Simulation summary

Compound & Symmetry & System & Functional & Remark & Result \\
\hline
Ba1 Ni1 O3 & P6$_3$mc & Na$_{\mathrm{Ni}}$ defect, 1 of 6 replaced & HLE16 & - & total spin magnetic moment of the cell 3.004 Bohr magnetons; maximum site-projected spin moment 0.305 Bohr magnetons \\
Li1 Nb1 O2 & P6$_3$/mmc & Co$_{\mathrm{Nb}}$ defect, 5.56% Co-doped & r²SCAN+rVV10 & - & total spin magnetic moment of the cell 4 Bohr magnetons; maximum site-projected spin moment 2.485 Bohr magnetons \\
double perovskite Rb$_2$NaInF$_6$ & - & Mn$_{\mathrm{Na}}$ defect, 1 of 4 replaced & r2SCAN meta-GGA & doubtful: the moment doesn't fit the electron count, so bands are partly filled on this k-mesh & total spin magnetic moment of the cell 5.407 Bohr magnetons; maximum site-projected spin moment 4.462 Bohr magnetons \\
cooperite (PtS) & - & Sn$_{\mathrm{S}}$ defect, 1 of 16 replaced & SCAN+rVV10 & doubtful: the moment doesn't fit the electron count, so bands are partly filled on this k-mesh & total spin magnetic moment of the cell 1.525 Bohr magnetons; maximum site-projected spin moment 0.188 Bohr magnetons \\
La1 Ni2 O4 & C2/c & Mg$_{\mathrm{La}}$ defect, 1 of 4 replaced & N12 & - & total spin magnetic moment of the cell 5.001 Bohr magnetons; maximum site-projected spin moment 0.481 Bohr magnetons \\
F6 K2 Pd1 & P$\bar{3}$m1 & V$_{\mathrm{F}}^{0}$ defect, supercell of 27 atoms & DFT-LDA & - & total spin magnetic moment of the cell 1 Bohr magnetons; maximum site-projected spin moment 0.465 Bohr magnetons \\
corundum-type In2O3 & R-3c & Be substituting for In, 1 in 12 & MS1 & - & total spin magnetic moment of the cell 1 Bohr magnetons; maximum site-projected spin moment 0.264 Bohr magnetons \\
In4 P3 Sb1 & R3m & V$_{\mathrm{P}}^{0}$ defect (site 3 of 3), supercell of 32 atoms & GGA-PBEsol & doubtful: the moment doesn't fit the electron count, so bands are partly filled on this k-mesh & total spin magnetic moment of the cell 0.601 Bohr magnetons; maximum site-projected spin moment 0.087 Bohr magnetons \\
CuAlSSe & Cc & Sn substituting for Al, 1 in 10 & GGA-PBEsol & doubtful: the moment doesn't fit the electron count, so bands are partly filled on this k-mesh & total spin magnetic moment of the cell 0.889 Bohr magnetons; maximum site-projected spin moment 0.129 Bohr magnetons \\
Ag2 O3 S1 & P2$_1$/c & Bi$_{\mathrm{S}}$ defect, 1 of 8 replaced & GGA-PBEsol & doubtful: the moment doesn't fit the electron count, so bands are partly filled on this k-mesh & total spin magnetic moment of the cell 0.826 Bohr magnetons; maximum site-projected spin moment 0.088 Bohr magnetons \\
akimotoite (MgSiO3) & R-3 & C substituting for O, 1 in 42 & GGA-PBEsol & doubtful: the cell isn't fully relaxed & total spin magnetic moment of the cell 2 Bohr magnetons; maximum site-projected spin moment 0.918 Bohr magnetons \\
Ge3 Ru2 & P$\bar{4}$c2 & Mo$_{\mathrm{Ge}}$ defect (5-fold site), 8.33% Mo-doped & TPSS & - & total spin magnetic moment of the cell 1.927 Bohr magnetons; maximum site-projected spin moment 0.991 Bohr magnetons \\
rhombohedral silver fulminate (AgNCO) & - & P$_{\mathrm{O}}$ defect, 1 of 6 replaced & AM05 & doubtful & total spin magnetic moment of the cell 0.500 Bohr magnetons; maximum site-projected spin moment 0.219 Bohr magnetons \\
As1 Ga4 P2 Sb1 & P222$_1$ & Ge$_{\mathrm{P}}$ defect (site 1 of 2), 1 of 8 replaced & MS0 & doubtful & total spin magnetic moment of the cell 0.222 Bohr magnetons; maximum site-projected spin moment 0.052 Bohr magnetons \\
GeO2 & Ima2 & B substituting for Ge, 1 in 12 & DFT-LDA & - & total spin magnetic moment of the cell 1 Bohr magnetons; maximum site-projected spin moment 0.513 Bohr magnetons \\
Ca1 Cr2 Se4 & P2/m & S$_{\mathrm{Se}}$ defect (4-fold site), 1 of 16 replaced & GGA-PBEsol & - & total spin magnetic moment of the cell 24 Bohr magnetons; maximum site-projected spin moment 2.935 Bohr magnetons \\
F7 In3 Se1 & - & V$_{\mathrm{F}}^{0}$ defect (site 1 of 3) in a sheet, supercell of 33 atoms & N12 & doubtful & total spin magnetic moment of the cell 0.500 Bohr magnetons; maximum site-projected spin moment 0.051 Bohr magnetons \\
Ag3NO3Se & R3c & Co substituting for Ag, 1 in 12 & GGA-PBEsol & doubtful: the moment doesn't fit the electron count, so bands are partly filled on this k-mesh & total spin magnetic moment of the cell 2.376 Bohr magnetons; maximum site-projected spin moment 2.023 Bohr magnetons \\
O4 Si1 Zn2 & I$\bar{4}$2d & Na$_{\mathrm{Si}}$ defect, 1 of 6 replaced & r2SCAN meta-GGA & - & total spin magnetic moment of the cell 3 Bohr magnetons; maximum site-projected spin moment 0.580 Bohr magnetons \\
Ga7P4As3 & Cm & neutral Ga vacancy (site 6 of 7), 42-atom cell & MVS & doubtful: the moment doesn't fit the electron count, so bands are partly filled on this k-mesh & total spin magnetic moment of the cell 1.661 Bohr magnetons; maximum site-projected spin moment 0.234 Bohr magnetons \\
Mg2 O4 Si1 & Fd$\bar{3}$m & Bi$_{\mathrm{Mg}}$ defect, 6.25% Bi-doped & GGA-PBEsol & - & total spin magnetic moment of the cell 1 Bohr magnetons; maximum site-projected spin moment 0.157 Bohr magnetons \\
pyrite-type SnO$_2$ & - & Mg$_{\mathrm{Sn}}$ defect, 1 of 16 replaced & DFT-LDA & - & total spin magnetic moment of the cell 2 Bohr magnetons; maximum site-projected spin moment 0.211 Bohr magnetons \\
Al1 Mg2 N4 Ta1 & Pmn2$_1$ & C$_{\mathrm{N}}$ defect (site 3 of 3), 1 of 16 replaced & GGA-PBEsol & - & total spin magnetic moment of the cell 1 Bohr magnetons; maximum site-projected spin moment 0.396 Bohr magnetons \\
Br1 Ca1 I2 Rb1 & P2$_1$/m & S$_{\mathrm{Br}}$ defect, 1 of 6 replaced & r2SCAN meta-GGA & - & total spin magnetic moment of the cell 1 Bohr magnetons \\
Al1 H6 Li1 Rb2 & P$\bar{3}$m1 & V$_{\mathrm{Li}}^{0}$ defect, supercell of 60 atoms & r2SCAN meta-GGA & - & total spin magnetic moment of the cell 1 Bohr magnetons; maximum site-projected spin moment 0.061 Bohr magnetons \\
Al1 Nb1 O4 & F$\bar{4}$3m & V$_{\mathrm{Nb}}^{0}$ defect, supercell of 24 atoms & r2SCAN meta-GGA & - & total spin magnetic moment of the cell 5 Bohr magnetons; maximum site-projected spin moment 1.040 Bohr magnetons \\
cubic TlMnCl$_3$ & - & V$_{\mathrm{Cl}}^{0}$ defect, supercell of 30 atoms & DFT-LDA & doubtful & total spin magnetic moment of the cell 0.071 Bohr magnetons; maximum site-projected spin moment 4.401 Bohr magnetons \\
CaH4SeO6 & C2/c & neutral H vacancy (site 1 of 2), 24-atom cell & PBEsol+SOC & - & total spin magnetic moment of the cell 1 Bohr magnetons; maximum site-projected spin moment 0.683 Bohr magnetons; maximum magnitude of the site-projected orbital moment 0.012 Bohr magnetons \\
ilmenite-type ZnGeO3 & R-3 & Rh substituting for Ge, 1 in 8 & r²SCAN+D3(BJ) & - & total spin magnetic moment of the cell 1 Bohr magnetons \\
F6 Fr2 Na1 Rh1 & Fm$\bar{3}$m & Pb$_{\mathrm{Na}}$ defect, 1 of 4 replaced & DFT-LDA & - & total spin magnetic moment of the cell 0.998 Bohr magnetons; maximum site-projected spin moment 0.241 Bohr magnetons \\
SnBi4S7 & P-3m1 & As substituting for S (site 2 of 4), 1 in 21 & rVV10 & doubtful & total spin magnetic moment of the cell 0.331 Bohr magnetons; maximum site-projected spin moment 0.044 Bohr magnetons \\
antifluorite Na$_2$Se & Fm$\bar{3}$m & V$_{\mathrm{Na}}^{0}$ defect, supercell of 24 atoms & r2SCAN meta-GGA & - & total spin magnetic moment of the cell 1 Bohr magnetons; maximum site-projected spin moment 0.129 Bohr magnetons \\